Computed values

Crystal  Space group  Case  Functional  Result  measured
orthorhombic ordered Ba<sub>0.5</sub>Ca<sub>0.5</sub>Sn  Cmcm  -  DFT-r2SCAN  density 5.03 g cm⁻³; energy relative to competing phases 35 meV atom⁻¹; cohesion energy 3.42 eV per atom; Fermi-level density of states 0.32 per eV per atom  -
Fe7Al12  P-1  (10-1) surface  DFT-r2SCAN  γ<sub>surf</sub> 1.74 J/m^2  -
hexagonal BiPd  P6<sub>3</sub>/mmc  -  DFT-r2SCAN  density 11.57 g cm⁻³; energy relative to competing phases -47 meV atom⁻¹; cohesion energy 3.49 eV per atom; Fermi-level density of states 0.42 per eV per atom  density 11.88 g/cm³ (sobolevskite, X-ray density)
rhombohedral RuTa<sub>4</sub>  R-3m  -  DFT-r2SCAN  mean atomic volume 16.9 Å³/atom  -
Zr2InC MAX phase  P63/mmc  (20-21) surface  r²SCAN+rVV10  γ<sub>surf</sub> 2.07 J/m^2  -
orthorhombic BCV<sub>2</sub>  Cmcm  -  DFT-r2SCAN  mean atomic volume 9.1 Å³/atom  -
cubic IrMo<sub>24</sub>Si<sub>7</sub>  Im-3  -  DFT-r2SCAN  enthalpy of formation -0.29 eV per atom  -
tetragonal I<sub>3</sub>NaO<sub>8</sub>  P-4  -  DFT-r2SCAN  enthalpy of formation -0.54 eV per atom  -
orthorhombic Cl<sub>2</sub>GeTe  Pnna  -  r²SCAN+rVV10  mean atomic volume 31.6 Å³/atom  -
YCuTe2  C2/m  -  r²SCAN+rVV10  compression modulus 48 GPa  -
orthorhombic AsBiCd<sub>2</sub>O<sub>6</sub>  Cmc2<sub>1</sub>  -  r²SCAN+rVV10  enthalpy of formation -1.46 eV per atom  -
monoclinic C<sub>5</sub>Nb<sub>2</sub>Ta<sub>4</sub>  C2/m  (131) slab  DFT-r2SCAN  γ<sub>surf</sub> 1.92 J/m^2  -
SrGaAsO  Cmcm  -  G0W0 from r²SCAN  theoretical G0W0 band gap 1.52 eV  -
Ti4Ni2P3  Amm2  -  DFT-r2SCAN  density 5.67 g cm⁻³; energy relative to competing phases 15 meV atom⁻¹; cohesion energy 5.37 eV per atom; Fermi-level density of states 0.55 per eV per atom  -
trigonal Br<sub>2</sub>La<sub>2</sub>Pb  P-3m1  -  r²SCAN+rVV10  mean atomic volume 35.2 Å³/atom  -
CaCu4P2  P42/mnm  (110) surface  DFT-r2SCAN  γ<sub>surf</sub> 1.15 J/m^2  -
rhombohedral Ge<sub>5</sub>Te<sub>6</sub>  R-3m  (0001) slab  r²SCAN+D4  workfunction 4.88 eV  -
Co3Al3Si  R-3m  -  DFT-r2SCAN  mean atomic volume 12.4 Å³/atom  -
triclinic O<sub>48</sub>Si<sub>23</sub>V  P1  -  DFT-r2SCAN  theoretical bandgap 0.86 eV  -
BaRh2Si9  C2/c  -  DFT-r2SCAN  density 4.75 g cm⁻³; energy relative to competing phases 11 meV atom⁻¹; cohesion energy 4.97 eV per atom  -
hexagonal RbMgF3  P63/mmc  -  DFT-HSE06  theoretical bandgap 9.30 eV  -
monoclinic O<sub>8</sub>P<sub>3</sub>Rb  Pc  (001) slab  DFT-r2SCAN  γ<sub>surf</sub> 0.25 J/m^2  -
orthorhombic MnNb<sub>36</sub>Si<sub>23</sub>  Pmm2  -  DFT-PBEsol  density 7.18 g cm⁻³; energy relative to competing phases 44 meV atom⁻¹; Fermi-level density of states 0.61 per eV per atom  -
orthorhombic FeNbSi<sub>2</sub>  Pbam  -  DFT-r2SCAN  compression modulus 179 GPa  -